N on O's site near the interface of amorphous SiO2 on amorphous InGaZnO4 (1.3 Å into the amorphous InGaZnO4 from interface 1, at a site bonded to 1 Ga + 2 In) was studied in TASK (remark: one site in one model; shallow levels aren't counted; includes a wider rearrangement of the stack; a lower state of another sort isn't counted; a more oxidized form may be more stable), where its thermodynamically stable charge state with EF at the valence band maximum of amorphous InGaZnO₄ equals 5 e and its q at EF = E_CBM of amorphous InGaZnO₄ equals -1 e.
Within r²SCAN+rVV10//rev-vdW-DF2, the reaction SiCl3N(C(CH3)(NCH3))(CH3)* → Me-amd* + SiCl3* on Co/Si-terminated CoSi2(110) (Me-amd: N,N'-dimethylacetamidinate) (remark: not checked against measurements; a lower, chelated state may have been missed) is found to have a ΔrE for separately adsorbed species of -1.62 eV.